Computed values

crystal, symmetry, system, theory, remark, result
Ti3Sn, Cmcm, "(001) surface, ending in Ti3Sn over Ti3Sn", r²SCAN, -, direction-averaged surface stress (tensile positive) 1.5 N/m
In2Sc4O9, P-3c1, "oxygen-site vacancy, crystallographic site 6f, (x, y, z) = (0.31, 0, 0.25)", r²SCAN with HSE06 band edges, -, "zero-phonon line for hole capture in charge state +1 3.07 eV; reorganisation energy λ for hole capture by a centre of charge +1 1.07 eV; mean phonon energy ħω for hole capture at q = +1 52 meV; S (Huang–Rhys, lower bound) for h⁺ capture at q = +1 20.5; ΔEb (classical, nonradiative hole capture, q = +1) 0.93 eV; peak emission energy Eem for hole capture at charge +1 (if radiative) 2.00 eV"
TiFeRhAl, F-43m, "Rh vacancy, in the growth that favours it most", r²SCAN with HSE06 band edges, -, ΔHf (EF = E_VBM + Eg/2) 0.65 eV
CoLiF4 (010) surface, P2_1/c, terminated by F over F and LiCo, r²SCAN+U, -, site-projected magnetic moment of the outermost Co atoms 3.00 μB
Ti2Cu2Nd2Ba2O11 (112) surface, P4/mmm, "terminated by Cu over O (out of TiO2), a half layer of Ba2O2, 2 O, TiO (out of TiO2) and Nd2O", r²SCAN, -, change in distance of the outermost Cu atoms from the slab midplane on relaxation -0.60 Å
Pt5MgGe (112) surface, P4/mmm, terminated by 2 Pt over MgPtGe, r²SCAN, -, work function 5.10 eV
low quartz (SiO2), -, complex formed by fluorine replacing oxygen and phosphorus replacing silicon, HSE, F_O–P_Si(+2) may not be converged, Eb for EF at the VBM (energy cost of separating the pair) -0.92 eV
Mo2N, I4_1/amd, dilute vanadium replacing molybdenum, r²SCAN, with a chemical potential of 0.0 eV for the replaced atom, solution enthalpy referenced to the pure solute element -1.12 eV